Calculated properties

Task: estimate the HSE06 result for interstitial O next to interstitial O in α-quartz SiO2 [P3221] (charge 0, spin 1, about C1 symmetry, nucleus: O with 1 O at 1.20 Å, part of the defect, 1.2 Å from the atom with the most spin).
Answer: smallest-magnitude principal value of the ¹⁷O hyperfine tensor 54.4 MHz, oxygen-17 hyperfine interaction tensor eigenvalue with the middle absolute value -70.4 MHz, ¹⁷O principal hyperfine coupling constant (largest in magnitude) -84.5 MHz and core correction A<sub>1c</sub> to the ¹⁷O Fermi-contact hyperfine coupling 70.9 MHz

Task: estimate the HSE06 result for a vacancy of Hf in HfO2 [Pca21] (charge -3, spin 1/2, about C1 symmetry, nucleus: O with 4 Hf at 2.16 to 2.27 Å and 1 O at 2.20 Å, 2.2 Å from the atom with the most spin) (remark: this charge is never the stable one; the electron may be partly the host's own).
Answer: smallest-magnitude principal value of the ¹⁷O hyperfine tensor -24.0 MHz, oxygen-17 hyperfine interaction tensor eigenvalue with the middle absolute value -24.2 MHz, ¹⁷O principal hyperfine coupling constant (largest in magnitude) -113 MHz and core correction A<sub>1c</sub> to the ¹⁷O Fermi-contact hyperfine coupling 24.9 MHz